{"compound": "Mo5B6", "space_group": "Cmmm", "method": "r2SCAN+DMFT at 600 K with a fixed double counting, paramagnetic", "E_g (DMFT, paramagnetic) [eV]": 0.0, "m*/m_DFT from DMFT": 1.10, "Sommerfeld coefficient γ per formula unit from DMFT [mJ/(mol K²)]": 11.4, "DMFT instantaneous local magnetic moment [μB]": 1.726, "long-lived local magnetic moment (DMFT) [μB]": 0.10}